Compound & Case & Method & Remark & Energy relative to AbBcBbA BaAcAaB stacking [meV per unit cell] & Interlayer spacing between the facing atomic planes [Å] \\
\hline
antiparallel bilayer of MoGe2N4 in AbBcBbA AcCbCcA stacking & stacking sequence read from the bottom up, capital letters denote anions & LDA & not checked against measurements & 76.12 & 3.556 \\